| crystal | system | theory | EA [eV] |
|---|---|---|---|
| chalcopyrite AgGaSe2(110) surface | t_film = 6.4 Å | PBEsol+D3(BJ) | 4.21 |